rhombohedral In2ScLuN4 in R-3m, rhombohedral by PET-OMat-S+D3(BJ) (machine-learned potential) → formation energy -0.99 eV/atom